Computed values

## Ti₄Ga₂AlGe₅ [#119]
r²SCAN results
Al 3p PDOS per atom integrated over occupied states: 2.1
centroid of the occupied Al 3p PDOS (EF = 0): -4.31 eV
Ge 4s PDOS per atom integrated over occupied states: 1.4
centroid of the occupied Ge 4s PDOS (EF = 0): -8.66 eV
Ge 4p PDOS per atom integrated over occupied states: 2.9
centroid of the occupied Ge 4p PDOS (EF = 0): -3.48 eV